First-principles data

crystal & space group & case & functional & remark & result \\
\hline
tetragonal CaLu$_{2}$Ru & P4/mmm & - & PET-OMat-S (machine-learned potential) & - & bulk modulus 48 GPa \\
cubic ZrCu$_{2}$Zn & Fm$\bar{3}$m & - & DFT (PBEsol) & - & phonon-limited resistivity at 300 K 21 μΩ cm \\
orthorhombic GaAlNAs & P222$_{1}$ & +2% biaxial strain in the (010) plane, other dimensions held & r2SCAN meta-GGA & - & calculated band gap 0.0 eV \\
rhombohedral SrBi$_{2}$O$_{4}$ & R$\bar{3}$m & - & CAM-B3LYP & - & calculated smallest direct gap 6.496 eV \\
cubic CdZnSc$_{4}$O$_{8}$ & F$\bar{4}$3m & - & CAM-B3LYP & - & calculated band gap 8.0 eV \\
orthorhombic BaSrCa$_{2}$Zn$_{2}$Te$_{6}$ & Amm2 & - & HISS & - & volume 33 Å³/atom \\
tetragonal WFe$_{2}$ScN & P4/mmm & - & WC & - & density of states within about 0.4 eV of the Fermi level 0.788 states/eV per atom; largest spin moment on one atom 1.994 μB \\
Pb3STeSe & Cmcm & - & GW (G0W0 from r2SCAN) & - & calculated band gap 0.7 eV \\
Na2TlPSe4 & I-42m, tetragonal & at 6 GPa & r2SCAN meta-GGA & without LO-TO splitting & highest zone-center phonon frequency 438 cm-1 \\
rhombohedral Cd$_{2}$Mg$_{3}$STe$_{4}$ & R3m & - & PET-MAD-S 1.6+D3(BJ) (machine-learned potential) & - & volume 32 Å³/atom \\
tetragonal Ba$_{2}$Pb$_{2}$P$_{2}$O & I4/mmm & - & HSE06 hybrid DFT & - & shear modulus (Hill average) 28.62 GPa; Young's modulus (Hill average) 72.18 GPa; elastic constant C11 109.2 GPa; elastic constant C12 27.15 GPa; elastic constant C13 22.86 GPa; elastic constant C33 90.91 GPa \\
rhombohedral Nb$_{3}$N & R$\bar{3}$c & - & PET-MAD-S 1.6 (machine-learned potential) & - & volume 15 Å³/atom \\
K2TaBiO6 & Fm-3m & - & DFT-LDA & - & bulk modulus 160 GPa \\
monoclinic Hf$_{2}$GeS$_{4}$Se$_{2}$ & Cm & -1.5% uniaxial strain along [010] & r2SCAN+D3(BJ) & - & lattice constant a 6.416 Å; lattice constant b 10.66 Å; lattice constant c 6.081 Å; density 5.717 g/cm³; mean distance to the nearest neighbour 2.403 Å; shortest distance from S to its first shell of neighbours 2.271 Å \\
rhombohedral Mg$_{2}$Zn$_{3}$S$_{4}$Te & R3m & -0.75% biaxial strain in the (0001) plane & r2SCAN+rVV10+SOC & - & volume 22 Å³/atom \\
HfGeO4 & Pmn21 & on the lattice of HfZrO4 & DSH & - & calculated smallest direct gap 3.446 eV \\